zero-bias junction of FE Hf$_{0.5}$Zr$_{0.5}$O$_2$(001) (Pca2_1) with Ti-terminated TiN(111) on both sides, 8 cation planes thick, ordered alloy, rock-salt TiN strained to fit the film, abrupt single-domain model, polarization counted from cubic fluorite, with 1 O removed for each outermost cation at its top interface; r2SCAN+rVV10 (remark: not checked against measurements; an energy is sensitive to spin); energy difference between the polarities (polarized up minus down) -0.02 J/m²
orthorhombic (Pca2_1) Hf$_{0.5}$Zr$_{0.5}$O$_2$(001) ferroelectric capacitor with Mo(110) electrodes at zero bias, 8 cation planes thick, ordered alloy, bcc Mo strained to fit the film, abrupt single-domain model, polarization counted from cubic fluorite, with 1/6 O removed for each outermost cation at its top interface; PBEsol with a finer k-mesh on r2SCAN+rVV10 geometries (remark: not checked against measurements); energy difference between the polarities (polarized up minus down) -0.04 J/m²